Calculations on HfCuGe₂(101) (P4/nmm, tetragonal) (10.4 Å thick) with DFT-r2SCAN yield a near-Fermi-level density of states (DOS, window half-width ≈ 0.2 eV) of 0.463 states/eV per atom. Calculations on Cl on the S site (ClS) (site 3 of 3) in ordered CdS₀.₆Te₀.₄ (Cm, monoclinic) (1/9 substitution) with DFT-PBEsol yield a ΔE_sub of 0.49 eV. Calculations on Ga₂SSeTe (Cm, monoclinic) with GW (G0W0 from r2SCAN) yield a computed Eg^dir of 1.888 eV. With DFT-PBEsol, we obtain for Ni on the Zn site (NiZn) in wurtzite-derived zinc silicon nitride (1/8 substitution) a ΔE_sub of 2.13 eV. Calculations on Sc₃Ru₂Au (P4/mmm, tetragonal) with DFT-r2SCAN yield an a-axis lattice constant of 3.273 angstrom, a c of 9.686 angstrom, a mass per unit volume of 8.547 g cm⁻³, a mean nearest-neighbour distance of 2.779 angstrom and an Au–neighbour distance averaged over the 14 closest atoms of 3.062 angstrom. Calculations on B₄PAs₂Sb(11-20) (R3m, rhombohedral) (3.4 Å thick) with DFT-HSE06 (remark: doubtful: it includes the strain energy of another functional's geometry) yield a surface energy of 1.03 J/m². With vdW-DF3-opt2, we obtain for Hf₂TiSe₂Te₄ (C2/m, monoclinic) a near-Fermi-level density of states (DOS, window half-width ≈ 0.2 eV) of 0.304 states/eV per atom. With GLLB-SC, we obtain for C₄N₂H₁₂Cl (P2₁/c, monoclinic) a computed energy gap of 9.01 eV. Calculations on a (110) film of ZnAl3 (about 8 Å thick ({100} on the underlying cubic axes)) with DFT-HSE06 (remark: doubtful) yield an electron work function of 4.49 eV. Calculations on Pt substituting for Ni in CaNi2O5 (Pmmn) (1 in 8) with HISS (remark: doubtful: the cell isn't fully relaxed) yield a near-Fermi-level density of states (DOS, window half-width ≈ 0.4 eV) of 0.000 states/eV per atom, a total spin moment ms of the cell of 6 μB and a largest local spin magnetic moment μ_spin of 0.887 μB. With HSEsol, we obtain for As substituting for Sn in Pd9CuSn2 (P4/mmm) (1 in 4) a near-Fermi-level density of states (DOS, window half-width ≈ 0.4 eV) of 0.558 states/eV per atom. Calculations on Co on the Mn site (CoMn) in MnRh₂Ga (Fm-3m, cubic) (1/8 substitution) with DFT-r2SCAN yield an a-axis lattice constant of 6.017 angstrom, a doped-site bond distance d_avg, averaged over the 8 nearest neighbours of 2.571 angstrom and a ΔV_atom/V_atom of -0.177 %.